## SiH3I on Si-terminated NbSi2(10-12)
rev-vdW-DF2 results
remark: some starts fell apart, so it may be short-lived
shortest bond from adsorbate I to surface Nb: 3.10 Å
Si-H bond length within the adsorbate: 1.49 Å
Si-I bond length within the adsorbate: 2.51 Å